Computed values

crystal	space group	system	theory	remark	axial hyperfine parameter b of ⁹¹Zr (defined by A∥ = a + 2b) [MHz]
ordered Hf0.5Zr0.5O2	Pc	gallium dopant on a hafnium site adjacent to a fluorine dopant on an oxygen site, polar orthorhombic phase, Hf and Zr in alternate (001) planes, charge -1, spin 1/2, on the O site with 2 Hf and 1 Zr at a mean 2.11 Å, about C1 symmetry, nucleus: Zr with 7 O at 2.01 to 2.30 Å, 3.45 Å from the atom with the most spin	PBEsol on HSE06 geometries	this charge is never the stable one; the isotropic part lacks core polarization	-1.00
alpha-aluminum oxide	R-3c	zirconium dopant on an aluminum site adjacent to a carbon dopant on an aluminum site, charge -1, spin 1/2, about C1 symmetry, nucleus: Zr with 7 O at 1.91 to 2.82 Å and 1 C at 2.24 Å, part of the defect, 2.24 Å from the atom with the most spin	r2SCAN on HSE06 geometries	this charge is never the stable one; the isotropic part lacks core polarization; in a test radical the isotropic part was over 25% off the all-electron value	-7.56
zircon (ZrSiO4)	-	phosphorus dopant on a silicon site adjacent to a fluorine dopant on an oxygen site, charge -1, spin 1/2, about C1 symmetry, nucleus: Zr with 1 F at 2.10 Å and 7 O at 2.17 to 2.33 Å, 3.47 Å from the atom with the most spin	HSE06	hardly checked against measurements for such a metal; this charge is never the stable one; the orbital term is left out, and may be large; the isotropic part lacks core polarization	-8.81
monoclinic zirconium dioxide	P21/c	scandium dopant on a zirconium site adjacent to a carbon dopant on an oxygen site, charge 0, spin 1/2, on the O site with 3 Zr at a mean 2.09 Å, about C1 symmetry, nucleus: Zr with 6 O at 2.04 to 2.34 Å and 1 C at 2.41 Å, 2.41 Å from the atom with the most spin	HSE06	this charge is never the stable one; the isotropic part lacks core polarization	-3.85
wurtzite aluminum nitride	P63mc	zirconium dopant on an aluminum site adjacent to a boron dopant on an aluminum site, charge 0, spin 1/2, about C1 symmetry, nucleus: Zr with 5 N at 2.08 to 2.77 Å, part of the defect and with the most spin	HSE06	hardly checked against measurements for such a metal; the orbital term is left out, and may be large; the isotropic part lacks core polarization	-14.4
A-type lanthana	-	hydrogen interstitial defect adjacent to a zirconium dopant on a lanthanum site, charge +1, spin 1/2, about C1 symmetry, nucleus: Zr with 5 O at 2.05 to 2.22 Å and 1 H at 2.42 Å, part of the defect, 2.42 Å from the atom with the most spin	DD-PBE0 on HSE06 geometries	hardly checked against measurements for such a metal; this charge is never the stable one; the orbital term is left out, and may be large; the isotropic part lacks core polarization	-19.5
monoclinic HfO2	P21/c	S on O's site next to Zr on Hf's site, charge -1, spin 1/2, on the O site with 3 Hf at a mean 2.08 Å, about C1 symmetry, nucleus: Zr with 6 O at 2.18 to 2.28 Å and 1 S at 2.40 Å, part of the defect and with the most spin	HSE06	hardly checked against measurements for such a metal; the orbital term is left out, and may be large; the isotropic part lacks core polarization	12.8
α-quartz SiO2	P3221	Al on Si's site next to Zr on Si's site, charge 0, spin 1/2, about C1 symmetry, nucleus: Zr with 4 O at 1.90 to 2.03 Å, part of the defect, 2.03 Å from the atom with the most spin	HSE06	HSE06, which gave the structure, may spread the hole too far; the isotropic part lacks core polarization	-5.89